Computed values

Formula, Symmetry, Case, Method, Remark, Result, expt.
MgCd7O8, P3m1, temperature: 300, "Boltzmann equation in PET-MAD, on a structure that the potential relaxed and DFT didn't", -, "mean LTC at 300 K (phonon Boltzmann equation, machine-learned force field) 5.52 W/(m K); phonon thermal conductivity in the direction of highest conductivity at 300 K from Boltzmann transport calculations with an ML potential 7.62 W/(m K); min. principal κ_L (300 K, BTE, MLIP) 4.47 W/(m K); ratio of maximum to minimum directional lattice thermal conductivity at 300 K from the Boltzmann transport equation with a machine learning interatomic potential 1.70; κ_L,avg (300 K, isotopically pure, BTE, MLIP) 5.69 W/(m K); phonon ⟨Γ/ω⟩ at 300 K (MLIP, BTE) 1.80 %", -
Ca2MnO3, P-3m1, temperature: 300, "Boltzmann equation in PET-OMat, on a structure that the potential relaxed and DFT didn't", -, "mean LTC at 300 K (phonon Boltzmann equation, machine-learned force field) 7.06 W/(m K); phonon thermal conductivity in the direction of highest conductivity at 300 K from Boltzmann transport calculations with an ML potential 7.64 W/(m K); min. principal κ_L (300 K, BTE, MLIP) 5.90 W/(m K); ratio of maximum to minimum directional lattice thermal conductivity at 300 K from the Boltzmann transport equation with a machine learning interatomic potential 1.30; κ_L,avg (300 K, isotopically pure, BTE, MLIP) 7.13 W/(m K); phonon ⟨Γ/ω⟩ at 300 K (MLIP, BTE) 3.36 %", -
cubic Y2EuO4, "Fd-3m, #227", "temperature: 300, grain: 20", "Boltzmann equation in PET-OMat, on a structure that the potential relaxed and DFT didn't", without scattering by spins, "mean LTC at 300 K (phonon Boltzmann equation, machine-learned force field) 8.13 W/(m K); phonon thermal conductivity in the direction of highest conductivity at 300 K from Boltzmann transport calculations with an ML potential 8.13 W/(m K); min. principal κ_L (300 K, BTE, MLIP) 8.13 W/(m K); ratio of maximum to minimum directional lattice thermal conductivity at 300 K from the Boltzmann transport equation with a machine learning interatomic potential 1.00; κ_L,avg (300 K, isotopically pure, BTE, MLIP) 8.15 W/(m K); lattice thermal conductivity along the a axis at 300 K from the Boltzmann transport equation with a machine learning interatomic potential 8.13 W/(m K)", -
monoclinic Ca2GeO4, "P2_1/c, #14", temperature: 300, "Boltzmann equation in PET-MAD, on a structure that the potential relaxed and DFT didn't", -, "mean LTC at 300 K (phonon Boltzmann equation, machine-learned force field) 2.43 W/(m K); phonon thermal conductivity in the direction of highest conductivity at 300 K from Boltzmann transport calculations with an ML potential 2.55 W/(m K); min. principal κ_L (300 K, BTE, MLIP) 2.30 W/(m K); ratio of maximum to minimum directional lattice thermal conductivity at 300 K from the Boltzmann transport equation with a machine learning interatomic potential 1.11; κ_L,avg (300 K, isotopically pure, BTE, MLIP) 2.44 W/(m K); phonon ⟨Γ/ω⟩ at 300 K (MLIP, BTE) 3.37 %", "Ca2GeO4 (cunyite, Pnma): thermal conductivity = 0.03 W/(cm K) (298 K, Cr4+-doped laser crystal)"